Computed values

hydroxylated anatase TiO$_2$(001) surface (4.7 terminal OH/nm²), surface Ti atom (bonded to 6 O; 1.5 Å below the adsorbate-free surface's top heavy atom) beside intact adsorbed Hf(OMe)4, coverage 0.78 per nm² by r2SCAN ΔSCF on r2SCAN+rVV10 geometries (remark: its lab check passed, but had no case like this; the real surface's full reconstruction is left out; less sure for a transition metal in a compound) → XPS chemical shift of Ti 2p3/2 from the substrate component -0.04 eV, Ti 2p3/2 core-level shift excluding final-state screening, relative to the same line of the substrate -0.23 eV, final-state term of ΔE$_B$(Ti 2p3/2) relative to the substrate peak 0.19 eV
bare C54-TiSi2(001), surface Ti atom (bonded to 8 Si, and to F of the adsorbate; 0.1 Å above the adsorbate-free surface's top heavy atom) beside reacted SiMe3F (split into C3H9Si (on Si and Ti) and F (on Ti)), coverage 0.64 per nm² by PBEsol ΔSCF on r2SCAN+rVV10 geometries (remark: its lab check passed, but had no case like this; the thin slab distorts; the surface is metastable, as it has a lower form; other products may be lower) → XPS chemical shift of Ti 2p3/2 from the substrate component 1.08 eV
bare TiN(100), surface Ti atom (bonded to 5 N and H; 0.1 Å below the adsorbate-free surface's top heavy atom) beside the adsorbed product of the step Si2H6 → SiH3* + SiH3*, coverage 0.86 per nm² by PBEsol ΔSCF on r2SCAN+rVV10 geometries (remark: its lab check passed, but had no case like this; the product may have lower forms) → XPS chemical shift of Ti 2p3/2 from the substrate component -0.06 eV